We ran r2SCAN on r2SCAN+rVV10 geometries on a free-standing (-111) slab of monoclinic (P21/c) ZrO2 with 6 cation layers (Zn-doped at the slab center, 1 Zn on Zr sites and 1 oxygen vacancy per 44 Å², unpassivated) (remark: not checked against measurements) and found that its solution energy (taking up wurtzite ZnO and giving off monoclinic ZrO2) is 2.136 eV per Zn and its magnitude of the change on doping in the vacuum-level step is 0.40 eV.